Simulation summary

HSE06 hybrid DFT run on diamond cubic Si [Fd-3m], diffusion of silicon-site carbon via silicon vacancies, path: the lowest for long-range travel, charge -1 (remark: a rival form or path lies close; the same calculation in r2SCAN missed its lab check) finished: migration volume (positive if pressure raises the barrier) = -8.7 Å³, lowest slope of migration energy vs. tensile biaxial strain in the (001) plane among hop orientations = -197 meV/%, strain derivative of the migration barrier for biaxial strain in the (001) plane (tensile positive), maximum over orientations = 301 meV/%, lowest (signed) strain coefficient of the migration energy among orientations, under uniaxial tension along [110] = -186 meV/%, maximum strain derivative of the migration barrier over orientations, uniaxial stress along [110] (tensile strain positive) = 275 meV/%
r2SCAN meta-GGA run on wurtzite GaN [P63mc], Ge migration by the interstitial mechanism, path: the lowest for long-range travel within one plane, charge +2 (remark: a rival form or path lies close; not checked against measurements) finished: migration volume (positive if pressure raises the barrier) = 0.5 Å³, rate of change of the diffusion barrier with equibiaxial tensile strain in the (001) plane = -222 meV/%, lowest (signed) strain coefficient of the migration energy among orientations, under uniaxial tension along [100] = -150 meV/%, maximum strain derivative of the migration barrier over orientations, uniaxial stress along [100] (tensile strain positive) = -25 meV/%